DFT results

SevenNet-0 (machine-learned potential) predicts that ordered Nb0.25Ta0.75O2 (#10) has a Hill shear modulus of 69.28 GPa, a VRH Young's modulus of 187.4 GPa and a max. Γ phonon freq. (computed cell) of 597.8 cm-1.

MACE-MPA-0 (machine-learned potential) predicts that Zr3C2N (#182) has a Hill shear modulus of 142.5 GPa, a VRH Young's modulus of 352.5 GPa, a max. Γ phonon freq. (computed cell) of 642.7 cm-1 and a ΔE_mix vs. P63/mmc ZrN and P63/mmc ZrC of -41.89 meV per atom.

MACE-MPA-0 (machine-learned potential) predicts that K3Ag6NbP2S12 (#23) has a Hill shear modulus of 10.76 GPa, a VRH Young's modulus of 29.03 GPa, a max. Γ phonon freq. (computed cell) of 475.0 cm-1 and a ΔE_mix vs. I-42m KAg2PS4 and I-42m KAg2NbS4 of 0.210 meV per atom.

GGA-PBEsol gives ordered Ga1.5Al0.5O3 (#146) a Hill shear modulus of 107.0 GPa, a VRH Young's modulus of 277.1 GPa, a c11 of 402.7 GPa, a c12 of 172.8 GPa, a c13 of 127.9 GPa and a c33 of 369.6 GPa.

MACE-MPA-0 (machine-learned potential) predicts that VSnH (#187) (remark: doubtful: it relaxed to a cell whose proportions differ from the given one's by over 8%) has a Hill shear modulus of 53.57 GPa, a VRH Young's modulus of 137.8 GPa, a c11 of 178.9 GPa, a c12 of 82.03 GPa, a c13 of 64.51 GPa and a c33 of 188.7 GPa.

EAM (force field) predicts that Co2PdPt3Ni2 (#38) has a Hill shear modulus of 60.70 GPa, a VRH Young's modulus of 166.5 GPa, a max. Γ phonon freq. (computed cell) of 253.8 cm-1, a ΔE_mix vs. Cmmm CoPt2Ni and Cmmm CoPd2Ni of 4.644 meV per atom, a Poisson's ratio (Voigt–Reuss–Hill average) of 0.372 and a longitudinal sound speed in the polycrystalline material of 4.448 km s⁻¹.

GFN1-xTB (tight binding) predicts that ordered In0.4Ga0.4Al0.2P (#8) has a Hill shear modulus of 34.33 GPa and a VRH Young's modulus of 88.78 GPa.

r²SCAN gives hexagonal diamond elemental silicon a Hill shear modulus of 68.47 GPa, a VRH Young's modulus of 166.4 GPa, a c11 of 200.1 GPa, a c12 of 53.11 GPa, a c13 of 35.47 GPa and a c33 of 228.3 GPa. As measured, Si (Fd-3m) has a shear modulus of 63.7 GPa (300 K). As measured, Si (phase not stated) has a Young's modulus of 165 GPa (melt-infiltrated phase in SiC/SiC composite matrix, nanoindentation).

GGA-PBEsol gives ordered Ba0.5Ca0.5SnO3 (#225) a Hill shear modulus of 92.50 GPa, a VRH Young's modulus of 231.7 GPa, a max. Γ phonon freq. (computed cell) of 795.2 cm-1, a Poisson's ratio (Voigt–Reuss–Hill average) of 0.253, a longitudinal sound speed in the polycrystalline material of 6.681 km s⁻¹ and a vt (polycrystal) of 3.844 km s⁻¹.

PET-MAD-S 1.6+D3(BJ) (machine-learned potential) predicts that Cd2HgSeTe2 (#44) has a Hill shear modulus of 11.44 GPa and a VRH Young's modulus of 31.53 GPa.

DFT-LDA predicts that AlB3P2As2 (#160) has a Hill shear modulus of 96.17 GPa, a VRH Young's modulus of 230.8 GPa, a c11 of 266.1 GPa, a c12 of 53.64 GPa and a c13 of 49.40 GPa.

Stillinger-Weber (force field) predicts that ordered ZnSe0.5Te0.5 (#156) has a Hill shear modulus of 32.72 GPa, a VRH Young's modulus of 86.13 GPa, a c11 of 132.3 GPa, a c12 of 63.27 GPa, a c13 of 49.14 GPa and a c33 of 118.8 GPa.

DFT-LDA predicts that ordered Sn0.5Ge0.5O2 (#65) has a Hill shear modulus of 114.0 GPa and a VRH Young's modulus of 291.1 GPa.

revPBE+D3(BJ) gives GaH3 (Fd-3m) a Hill shear modulus of 29.06 GPa, a VRH Young's modulus of 66.66 GPa, a c11 of 63.64 GPa, a c12 of 15.38 GPa and a c44 of 32.90 GPa.

PET-OMat-S (machine-learned potential) predicts that MoWP2O10 (P4mm) has a Hill shear modulus of 69.36 GPa, a VRH Young's modulus of 175.4 GPa, a max. Γ phonon freq. (computed cell) of 1018 cm-1, a ΔE_mix vs. P4/n MoPO5 and P4/n WPO5 of 18.21 meV per atom, a Poisson's ratio (Voigt–Reuss–Hill average) of 0.265 and a longitudinal sound speed in the polycrystalline material of 6.633 km s⁻¹.

PET-OMat-S+D3(BJ) (machine-learned potential) predicts that CdZn2TeSe2 (#156) has a Hill shear modulus of 19.72 GPa, a VRH Young's modulus of 52.62 GPa, a c11 of 83.03 GPa, a c12 of 38.84 GPa, a c13 of 34.43 GPa and a c33 of 94.76 GPa.

DFT-LDA gives ordered Ge0.25Si0.75 (#12) a Hill shear modulus of 64.01 GPa, a VRH Young's modulus of 155.7 GPa, a Poisson's ratio (Voigt–Reuss–Hill average) of 0.216, a HV (empirical estimate) of 9.666 GPa, a longitudinal sound speed in the polycrystalline material of 7.378 km s⁻¹ and a vt (polycrystal) of 4.441 km s⁻¹.

SevenNet-l3i5 (machine-learned potential) predicts that In2Hf2O7 (#12) (remark: doubtful: the cell is unstable against strain in DFT) has a Hill shear modulus of 28.73 GPa, a VRH Young's modulus of 79.09 GPa, a Poisson's ratio (Voigt–Reuss–Hill average) of 0.376, a longitudinal sound speed in the polycrystalline material of 4.630 km s⁻¹, a vt (polycrystal) of 2.061 km s⁻¹ and a ΘD (elastic) of 277.1 K.

Stillinger-Weber (force field) gives ZnCd4HgS6 (#6) a Hill shear modulus of 34.74 GPa, a VRH Young's modulus of 88.23 GPa, a max. Γ phonon freq. (computed cell) of 419.3 cm-1, a ΔE_mix vs. Pm Cd5HgS6 and Pm Zn5HgS6 of 9.712 meV per atom, a Poisson's ratio (Voigt–Reuss–Hill average) of 0.270 and a longitudinal sound speed in the polycrystalline material of 4.586 km s⁻¹.

PET-OMat-S (machine-learned potential) gives Hf2TiC3 (#164) a Hill shear modulus of 163.6 GPa, a VRH Young's modulus of 397.3 GPa, a c11 of 448.7 GPa, a c12 of 123.6 GPa, a c13 of 127.4 GPa and a c33 of 433.4 GPa.

GGA-PBE predicts that ordered Mg0.5Zn0.5O (#123) has a Hill shear modulus of 88.17 GPa, a VRH Young's modulus of 223.3 GPa, a ΔE_mix vs. Fm-3m MgO and Fm-3m ZnO of -5.248 meV per atom, a Poisson's ratio (Voigt–Reuss–Hill average) of 0.266, a longitudinal sound speed in the polycrystalline material of 7.371 km s⁻¹ and a vt (polycrystal) of 4.160 km s⁻¹.

GGA-PBE gives ordered TiCoSb0.25As0.75 (#215) a Hill shear modulus of 84.36 GPa, a VRH Young's modulus of 214.3 GPa, a max. Γ phonon freq. (computed cell) of 312.6 cm-1, a ΔE_mix vs. F-43m TiCoSb and F-43m TiCoAs of 25.12 meV per atom, a Poisson's ratio (Voigt–Reuss–Hill average) of 0.270 and a longitudinal sound speed in the polycrystalline material of 6.187 km s⁻¹.

SevenNet-l3i5 (machine-learned potential) predicts that MnCoBiSb3 (#6) has a Hill shear modulus of 23.31 GPa, a VRH Young's modulus of 62.52 GPa and a max. Γ phonon freq. (computed cell) of 223.5 cm-1.

GGA-PBE gives Ruddlesden–Popper caesium tetrachlorocadmate a Hill shear modulus of 7.26 GPa, a VRH Young's modulus of 19.01 GPa, a c11 of 30.80 GPa, a c12 of 7.23 GPa, a c13 of 10.72 GPa and a c33 of 30.61 GPa.